DFT results

According to r2SCAN with HSE06 band edges, Mo on Mg's site in Ba2MgMoO6 (Fm-3m) (remark: further charges may be stable) has an E(4+/3+) - E_VBM of 2.92 eV and an E_CBM - E(4+/3+) of 0.53 eV. At the r2SCAN with HSE06 band edges level, an aluminum-on-beryllium substitution in chalcopyrite-type BeSiP2 (under the most favorable growth conditions for the defect) shows a defect formation energy at the valence band maximum (q = +1) of -0.87 eV and a defect formation energy at the valence band maximum (q = 0) of 0.95 eV. At the r2SCAN+rVV10 level, the (001) face of AsSe2 (C2/m) (top layer Se, then Se and As, from the bulk band edges) shows a VBM depth below vacuum of 5.2 eV. At the r²SCAN level, a defect pair of a strontium-on-lanthanum substitution and a vacancy on the lanthanum sublattice in hexagonal lanthanum oxide shows a metastable E(3-/4-) - E_VBM of 0.64 eV.